Simulation summary

Crystal, Symmetry, System, Functional, Result
LiRu, P-6m2, -, vdW-DF, "resistivity times mean free path, ρλ (in the basal plane) 3.708 10⁻¹⁶ Ω m²; resistivity times mean free path, ρλ (along c) 484.9 10⁻¹⁶ Ω m²"
B2 ruthenium aluminide, -, "-4.5% [111] uniaxial strain, lateral dimensions fixed", DFT (r2SCAN), "resistivity times mean free path, ρλ (in the basal plane) 5.495 10⁻¹⁶ Ω m²; resistivity times mean free path, ρλ (along c) 5.446 10⁻¹⁶ Ω m²; energy relative to the unstrained cell 39.02 meV/atom; uniaxial stress, positive in tension -22.60 GPa"
PdRh2Zn3, P4/mmm, -, DFT-PBEsol, "resistivity times mean free path, ρλ (in the basal plane) 10.08 10⁻¹⁶ Ω m²; resistivity times mean free path, ρλ (along c) 13.98 10⁻¹⁶ Ω m²; Poisson's ratio (Hill average) 0.319; longitudinal speed of sound in a polycrystal 5.256 km/s; transverse speed of sound in a polycrystal 2.708 km/s; elastic Debye temperature 381.1 K"
Ca2RhAuN, P4/mmm, -, DFT-PBEsol, "resistivity times mean free path, ρλ (in the basal plane) 35.24 10⁻¹⁶ Ω m²; resistivity times mean free path, ρλ (along c) 6.467 10⁻¹⁶ Ω m²; Poisson's ratio (Hill average) 0.277; longitudinal speed of sound in a polycrystal 4.631 km/s; transverse speed of sound in a polycrystal 2.571 km/s; elastic Debye temperature 322.8 K"